Calculated properties

With AM05, we obtain for the neutral Si vacancy (V_Si) (site 2 of 2) in alpha-trisilicon tetranitride (28 atoms/cell) a net spin magnetic moment per cell of 4 μ_B and a largest atomic spin magnetic moment of 0.568 μ_B.

With DFT-r2SCAN, we obtain for the neutral Ta vacancy (V_Ta) in tantalum niobium oxide (TaNbO5) (space group #71) (42 atoms/cell) (remark: doubtful: the moment doesn't fit the electron count, so bands are partly filled on this k-mesh) a net spin magnetic moment per cell of 4.556 μ_B and a largest atomic spin magnetic moment of 0.736 μ_B.

Calculations on the neutral Mn vacancy (V_Mn) (next to 4 I and 2 Se) in MnSbSe2I (space group #12) (30 atoms/cell) with DFT-PBEsol yield a net spin magnetic moment per cell of 23 μ_B and a largest atomic spin magnetic moment of 4.022 μ_B.

With DFT-PBEsol, we obtain for the neutral Ge vacancy (V_Ge) in hafnium germanate (space group #65) (24 atoms/cell) a net spin magnetic moment per cell of 4 μ_B and a largest atomic spin magnetic moment of 0.845 μ_B.